[LAK on r2SCAN geometries] low-density a-InGaZnO4 (ρ = 5.24 g/cm³), Ga atom (bonded to 4 O; to 5 O without the defect; 2.35 Å from the defect) at an O vacancy (charge +2; the missing O was bonded to 1 In, 1 Ga and 1 Zn; nearest metals Ga at 2.4 Å, In at 2.5 Å, Zn at 2.6 Å, Ga at 2.8 Å and Zn at 3.3 Å) (remark: such values missed their lab check; a learned potential made the glass): ⁷¹Ga C_Q = 14.0 MHz
[HSE06 on r2SCAN geometries] a-InGaO (In:Ga = 1:2), Ga atom (bonded to 5 O; 3.43 Å from the defect) at an O vacancy holding one H (charge +1; as H on metal; the missing O was bonded to 2 In and 1 Ga; nearest metals Ga at 1.7 Å, In at 2.1 Å, In at 2.3 Å, Ga at 3.4 Å and Ga at 3.5 Å) (remark: such values missed their lab check; a learned potential made the glass): ⁷¹Ga C_Q = 22.0 MHz
[HSE06 on r2SCAN geometries] amorphous Ga-Zn oxide (Ga:Zn = 2:1), Ga atom (bonded to 4 O; 3.06 Å from the defect) at an O vacancy with one H 3.6 Å away (charge -1; as H on metal; the missing O was bonded to 2 Ga and 1 Zn; the metals nearest to the vacant site are Ga at 1.5 Å, Ga at 1.6 Å, Zn at 2.1 Å, Ga at 3.2 Å and Ga at 3.2 Å) (remark: such values missed their lab check; a learned potential made the glass; metals trap two of the electrons; includes a lasting rearrangement of the glass): ⁷¹Ga C_Q = 14.4 MHz
[HSE06 on r2SCAN geometries] amorphous In-Ga oxide (In:Ga = 1:5), Ga atom (bonded to 5 O; 3.76 Å from the defect) at interstitial H (charge -1; as H on metal; nearest metals Ga at 1.7 Å, Ga at 1.8 Å, Ga at 2.7 Å, Ga at 3.2 Å and Ga at 3.2 Å) (remark: such values missed their lab check; a learned potential made the glass; usually not the lowest form at this charge): ⁷¹Ga C_Q = 10.7 MHz
[r2SCAN] amorphous In-Ga-Zn-O (In:Ga:Zn = 2:3:1), Ga atom (bonded to 5 O; 3.99 Å from the defect) at an O vacancy with one H 2.5 Å away (charge -1; as H on metal; the missing O was bonded to 2 In, 1 Ga and 1 Zn; the metals nearest to the vacant site are In at 1.6 Å, Ga at 1.7 Å, Zn at 2.3 Å, In at 2.6 Å and In at 3.5 Å) (remark: such values missed their lab check; a learned potential made the glass; metals trap two of the electrons, and in HSE06 such forms are almost never as stable as charge +1; the sign means little, as η is near 1): ⁷¹Ga C_Q = -12.3 MHz, quadrupolar asymmetry parameter η_Q = 0.98
[r2SCAN] amorphous In-Ga-Zn oxide (In:Ga:Zn = 1:4:1), Ga atom (bonded to 5 O at 1.86 to 2.09 Å), defect-free, quenched sample 7 (remark: such values missed their lab check; a learned potential made the glass): ⁷¹Ga C_Q = -9.9 MHz, quadrupolar asymmetry parameter η_Q = 0.32
[HSE06 on r2SCAN geometries] amorphous-phase Ga2O3, Ga atom (with a share of the trapped electrons; neighbours O at 1.89, 1.89 and 1.93 Å; nearest metal Ga at 2.54 Å; 4.1 Å from the defect) at interstitial H (charge -1; as a hydroxyl; nearest metals Ga at 2.4 Å, Ga at 2.5 Å, Ga at 2.7 Å, Ga at 2.7 Å and Ga at 2.8 Å) (remark: such values missed their lab check; a learned potential made the glass; metals trap two of the electrons): ⁷¹Ga C_Q = -25.1 MHz, quadrupolar asymmetry parameter η_Q = 0.46
[HSE06 on r2SCAN geometries] a-GaZnO (Ga:Zn = 1:1), Ga atom (neighbours O at 1.93, 1.94, 1.99 and 2.11 Å; H at 1.55 Å; nearest metal Ga at 2.83 Å; 1.55 Å from the defect) at interstitial H (charge -1; as H on metal; nearest metals Ga at 1.5 Å, Zn at 2.1 Å, Ga at 2.7 Å, Zn at 2.9 Å and Ga at 3.1 Å) (remark: such values missed their lab check; a learned potential made the glass; usually not the lowest form at this charge): ⁷¹Ga C_Q = -36.9 MHz, quadrupolar asymmetry parameter η_Q = 0.27